compound; space group; theory; remark; formation energy [eV per atom]
ordered Ga1.5Al0.5O3; Cm, monoclinic; PBEsol; -; -2.3
ordered Ta0.5Nb0.5C; R-3m, rhombohedral; PBE; doubtful: it includes the strain energy of another functional's geometry; -0.6
Al2GaAsSb2; P3m1, trigonal; PBE; -; -0.2
ordered ZnS0.5Se0.375Te0.125; P3m1, trigonal; PBE; -; -0.7
Ga4NAs3; Cmmm; PET-OMAD-S (machine-learned potential); doubtful: it relaxed to a cell whose proportions differ from the given one's by over 8%; 0.1
Pt5CoFe6; P4/mmm, tetragonal; PBE; doubtful: it includes the strain energy of another functional's geometry; -0.2
ordered WSe0.25Te1.75; Pm, monoclinic; LDA; doubtful: it includes the strain energy of another functional's geometry; -0.1
Ta3Te2; Aem2; RPBE; doubtful: it includes the strain energy of another functional's geometry; -0.1